formula  space group  case  functional  remark  result
MoN$_{3}$Sr  P1, no. 1  N-site C, site 1a at 0.65 0.38 0.68, in equilibrium with the phases into which the crystal would decompose  r²SCAN with HSE06 band edges  -  E$_{f}$(q = +3, E$_{F}$ = E$_{VBM}$) -1.05 eV
CaZnO2  Pna21  Li on Ca's site, in the growth that favours it most  r²SCAN with HSE06 band edges  further charges may be stable  E$_{f}$(q = +1, E$_{F}$ = E$_{VBM}$) 1.36 eV; E$_{f}$(q = 0, E$_{F}$ = E$_{VBM}$) 0.98 eV; E$_{f}$(q = -1, E$_{F}$ = E$_{VBM}$) 1.97 eV